DFT-PBEsol gives a (10-10) slab of YScPt (space group P-62m, no. 189) (12.2 Å film) a surface formation energy of 1.35 J m⁻².